Calculated properties

* NbV3O10 (P4/n): r2SCAN+U mass density 3.77 g/cm³, signed distance to the hull of all other phases (positive above) 19 meV per atom
* Cu3PdO4 (Cmmm): r2SCAN+U mass density 6.67 g/cm³, signed distance to the hull of all other phases (positive above) 12 meV per atom
* V3BrCl2F6 (C2/m): r2SCAN+U+rVV10 calculated smallest direct gap 0.80 eV
* Cs4OF2 (Cmmm): r2SCAN+rVV10 (remark: without LO-TO splitting) highest optical phonon frequency at Γ 275 1/cm
* RbHg3Cd3GeAs3S12 (R3): r2SCAN+rVV10 B0 26 GPa
* Al2Ti2SiO9 (C2/c): r2SCAN volume per atom 9.2 Å³/atom
* KBaBi2O6 (Fm-3m): r2SCAN volume per atom 15.6 Å³/atom
* BiNb3SbTe5 (Fmm2): r2SCAN+rVV10 shear modulus 69 GPa, Young's modulus 168 GPa
* B3 beryllium telluride: a fit to the RPA's screening (on r2SCAN's bands) inverse screening length μ 1.21 Å⁻¹
* Ni2ZnGe (Fm-3m): r2SCAN B0 177 GPa
* NaBiSe2 (P41212): r2SCAN+rVV10 mass density 6.13 g/cm³, signed distance to the hull of all other phases (positive above) 28 meV per atom, cohesive energy Ec 3.10 eV per atom [measured: NaBiSe2 (NaCl type, disordered cations, Fm-3m): density = 6.4 g/cm³ (powder, pycnometer)]
* titanium tetranitrate (P2_1/c): HSE06 calculated band gap Eg 4.69 eV
* Sc3Bi2Se (Fddd): linear response in r2SCAN total EPC strength 0.28
* orthorhombic TiNiSi (Pnma): r2SCAN mass density 5.75 g/cm³, signed distance to the hull of all other phases (positive above) -81 meV per atom, cohesive energy Ec 5.54 eV per atom, DOS at EF 0.12 per eV per atom
* Ti3GeO (Cmcm), spin-orbit: if heavy: r2SCAN r2SCAN resistivity of a square wire of width 8 nm at room temperature, including any spin-orbit correction 53.3 μΩ·cm
* CuZn10Mn13Te24 (C222): a learned potential, at 300 K with vibrations, on a structure that the potential relaxed and DFT didn't MLIP atomic volume at room temperature with phonon contributions 30.18 Å³/atom
* glaserite-type K3HoV2O8: r2SCAN ΔEf -2.82 eV per atom
* selenious anhydride (P4_2/mbc), (100) surface plane: r2SCAN γ_surf 0.30 J/m²
* dirhodium trioxide (Ia-3): HSE06 calculated smallest direct gap 2.06 eV, mass density 7.87 g/cm³, signed distance to the hull of all other phases (positive above) 142 meV per atom [measured: Rh2O3 (III, Pbca): band gap = 1.2 eV; Rh2O3 (phase not stated): density = 8.2 g/cm³]
* Li3Nb3MoRu4Ge4 (R3m), temperature: 300: r2SCAN (remark: without scattering by electrons) phonon thermal conductivity κph in the direction where it is highest, from the Boltzmann equation with r2SCAN at room temperature 18.69 W m⁻¹ K⁻¹, r2SCAN-BTE orientationally averaged lattice thermal conductivity at room temperature in the isotopically pure limit 19.74 W m⁻¹ K⁻¹, κph,a (300 K, r2SCAN BTE) 17.67 W m⁻¹ K⁻¹, component of the lattice thermal conductivity tensor along b at room temperature (DFT-r2SCAN, BTE) 17.67 W m⁻¹ K⁻¹, lattice contribution to the c-axis thermal conductivity at room temperature from Boltzmann transport theory at the r2SCAN level 18.69 W m⁻¹ K⁻¹
* Hf8Ti3Ta5Al12 (P6mm): r2SCAN ΔEf -0.44 eV per atom
* Li4Ge9O20 (I4_1/a): r2SCAN+U volume per atom 11.2 Å³/atom
* GeSiAs2 (Cm): r2SCAN (remark: without LO-TO splitting) highest optical phonon frequency at Γ 514 1/cm
* Sc2NiCu (Fm-3m): r2SCAN ΔEf -0.36 eV per atom